Simulation summary

C₄H₈Cl₂N₈Zn (P2₁/c, No. 14) by r2SCAN+D3(BJ) => hole mass (harmonic mean over directions) 5.945 m_e
InGa₂AlAs₄ (P4̄2m, No. 111) by SOGGA11 => volume 24.2 Å³ per atom
MoB₄ (Immm, No. 71) by HISS => computed band gap 0.00 eV
BiP (R3̄m, No. 166), at p = 0.5 GPa by GGA-PBEsol => volume 24.9 Å³ per atom
PbCd₂SnSe₄ (C2, No. 5) by GGA-PBEsol => formation energy -0.47 eV per atom
ordered Sn₀.₂₅Ge₀.₇₅Te (Pmmm, No. 47) by r²SCAN => computed band gap 0.00 eV
CaAgAs (P-6m2) by GGA-PBEsol => computed band gap 0.00 eV
MgSn₂Sb₂ (R3̄m, No. 166) by PBEsol+SOC => density of states within about 0.2 eV of the Fermi level 0.296 states/eV per atom
Fe₅Pt₆Pd (Cmmm, No. 65) by PET-OMat-S (machine-learned potential) => shear modulus (Hill average) 78.02 GPa, Young's modulus (Hill average) 205.2 GPa, Poisson's ratio (Hill average) 0.315, longitudinal speed of sound in a polycrystal 4.375 km/s, transverse speed of sound in a polycrystal 2.274 km/s, elastic Debye temperature 312.3 K
InGa₃Sb₂As₂ (P3m1, No. 156) by PET-OMAD-S (machine-learned potential) => formation energy -0.14 eV per atom
AgSn₂InTe₄ (P2/m, No. 10), biaxially strained by +1.5% in the (100) plane by GGA-PBEsol => density of states within about 0.2 eV of the Fermi level 0.373 states/eV per atom, energy relative to the unstrained cell 2.175 meV/atom, mean in-plane stress, positive in tension 0.905 GPa
ZrAgZn₂ (Fm3̄m, No. 225) by PET-OMat-S (machine-learned potential) => longitudinal speed of sound in a polycrystal 4.381 km/s, transverse speed of sound in a polycrystal 2.211 km/s, elastic Debye temperature 286.8 K
YLuNi₂In₄ (Amm2, No. 38) by GGA-PBEsol (remark: doubtful) => density of states within about 0.2 eV of the Fermi level 0.451 states/eV per atom
Ba₃BiO (Pm3̄m, No. 221) by r²SCAN => lattice constant a 5.443 Å, density 6.558 g/cm³, mean distance to the nearest neighbour 2.947 Å, shortest distance from O to its first shell of neighbours 2.722 Å, longest distance from O to its first shell of neighbours 2.722 Å
BiOF (R3̄m, No. 166), same cell size and shape as HoOF by r²SCAN => elastic constant C33 301.9 GPa, elastic constant C44 36.83 GPa, Poisson's ratio (Hill average) 0.417, longitudinal speed of sound in a polycrystal 5.278 km/s, transverse speed of sound in a polycrystal 1.994 km/s, elastic Debye temperature 285.9 K
VNi3Si2 (P-6m2) by GGA-PBEsol => volume 11.4 Å³ per atom
Hf₂NbGeO₈ (Cmmm, No. 65) by GGA-PBEsol => bulk modulus 193 GPa
AgNiF₄ (P2₁/c, No. 14), spin spiral, turn angle 90° by PBEsol+U => density of states within about 0.4 eV of the Fermi level 0.394 states/eV per atom, largest spin moment on one atom 1.850 μB
Sn5Mg2Se3Te4 (Imm2) by HSE => computed smallest direct gap 0.505 eV
Pb₅CdS₃Te₃ (P3m1, No. 156) by r2SCAN+rVV10 => volume 28.9 Å³ per atom
Ta2SnSe4 (Imm2), +3.6% biaxial strain in the (100) plane by SOGGA => density of states within about 0.2 eV of the Fermi level 0.383 states/eV per atom
Ru5RhPt2 (P3m1), +0.75% uniaxial strain along [11-20] by PET-OMAD-S (machine-learned potential) => energy relative to the unstrained cell 1.004 meV/atom, uniaxial stress, positive in tension 3.057 GPa
Fe₃B (Pnma, No. 62), uniaxial strain ε = +1.5% along [001] by GGA-PBEsol => volume 9.3 Å³ per atom
MoTaNb₂W₄ (C2/m, No. 12) by PET-OMat-S (machine-learned potential) => volume 16.8 Å³ per atom